compound & space group & case & theory & remark & energy of formation [eV per atom] & experiment \\
\hline
EuAuBi & P63/mmc & - & SevenNet-0 (machine-learned potential) & - & -0.72 & - \\
SrLaVO4 & Cmcm & - & BLYP & doubtful: it includes the strain energy of another functional's geometry & -3.12 & - \\
orthorhombic Pd$_{4}$FeV & Cmmm & - & DFT (r2SCAN) & doubtful: it includes the strain energy of another functional's geometry & -0.25 & - \\
rhombohedral WYbMg$_{2}$O$_{6}$ & R3 & - & mBEEF & doubtful: it includes the strain energy of another functional's geometry & -2.95 & - \\
orthorhombic La$_{6}$GeSb$_{2}$ & Amm2 & - & DFT (PBEsol) & - & -0.82 & - \\
Bi2CN2O2 & P63/mmc & - & DFT-LDA & doubtful: it includes the strain energy of another functional's geometry & -0.66 & - \\
tetragonal Al$_{5}$NiCu$_{4}$ & P4/mmm & - & optB88-vdW & doubtful: it includes the strain energy of another functional's geometry & -0.25 & - \\
rhombohedral Ga$_{3}$In$_{2}$P$_{2}$Sb$_{3}$ & R3m & - & DFT-LDA & doubtful: it includes the strain energy of another functional's geometry & -0.11 & - \\
orthorhombic W$_{2}$Ta & Cmmm & - & SevenNet-l3i5 (machine-learned potential) & - & -0.13 & - \\
orthorhombic Al$_{4}$PdCo$_{2}$ & Imm2 & - & DFT (PBEsol) & - & -0.37 & - \\
tetragonal Ga$_{5}$RhFe$_{4}$ & P4/mmm & - & OFR2 & doubtful: it includes the strain energy of another functional's geometry & -0.16 & - \\
trigonal ZnSnSe$_{2}$ & P3m1 & - & vdW-DF-cx & doubtful: it includes the strain energy of another functional's geometry & -0.37 & - \\
tetragonal SnPb$_{3}$Se$_{4}$ & I4/mmm & - & LAK & - & -0.61 & - \\
cubic Pd$_{3}$Si & Pm$\bar{3}$m & - & DFT (PBEsol) & - & -0.48 & Pd3Si (Pnma): formation enthalpy -253 kJ/mol (298 K) \\
tetragonal Ag$_{6}$LaSi$_{2}$ & P4/mmm & - & DFT (PBEsol) & - & -0.26 & - \\
monoclinic C$_{6}$H$_{9}$TlF$_{3}$NO & P2$_{1}$/c & - & vdW-DF-C09 & - & -0.54 & - \\
orthorhombic Sc$_{4}$S$_{2}$SeTe$_{3}$ & Imm2 & - & DFT (PBEsol) & - & -1.20 & - \\
Pt2NiZn & Pmmm & spins ferromagnetic & LAK & doubtful: it includes the strain energy of another functional's geometry & -0.39 & - \\
hexagonal CdCuAgY$_{3}$Al$_{3}$ & P$\bar{6}$ & - & DFT (r2SCAN) & - & -0.47 & - \\
tetragonal Tl$_{6}$YLu & P4/mmm & - & DFT (PBEsol) & - & -0.25 & - \\
InSbTe2 & C2/m & - & hybrid DFT (HSE06) & doubtful: it includes the strain energy of another functional's geometry & -0.19 & - \\
orthorhombic ordered Mg$_{0.5}$Cd$_{0.5}$O & Pmmn & - & SevenNet-l3i5 (machine-learned potential) & - & -1.80 & - \\
hexagonal Sn$_{3}$GaPd$_{2}$Sc$_{3}$ & P$\bar{6}$ & - & MACE-MPA-0 (machine-learned potential) & - & -0.72 & - \\
orthorhombic AlNi$_{3}$ & Cmmm & - & DFT (PBEsol) & - & -0.38 & AlNi3 (Pm-3m): formation enthalpy -150.8 kJ/mol (298 K) \\
trigonal Ca$_{3}$OTe$_{2}$ & P$\bar{3}$m1 & - & rSCAN & doubtful: it includes the strain energy of another functional's geometry & -2.01 & - \\
TiNiFe2Ir2Al2 & P-4m2 & - & mBEEF & not the ground state; doubtful: it includes the strain energy of another functional's geometry & -0.56 & - \\
UIrSb & F-43m & - & DFT-LDA & - & -0.26 & - \\
Rh3Li2 & R-3m & - & optPBE-vdW & - & -0.04 & - \\
monoclinic Sn$_{2}$Pb$_{4}$Te$_{3}$Se$_{3}$ & C2/m & - & PET-OMat-S (machine-learned potential) & - & -0.43 & - \\
trigonal Zn$_{5}$CdSe$_{4}$Te$_{2}$ & P31m & - & DFT (PBEsol) & - & -0.55 & - \\
tetragonal Al$_{2}$CoIr$_{2}$FeZr$_{2}$ & P$\bar{4}$m2 & - & hybrid DFT (HSE06) & - & -0.82 & - \\
K2TaNbO6 & R3m & - & DFT (r2SCAN) & - & -2.85 & - \\